First-principles data

## Cs₂BaBe₂F₈ in R3̄m, #166
HSE06 results
computed bandgap: 9.45 eV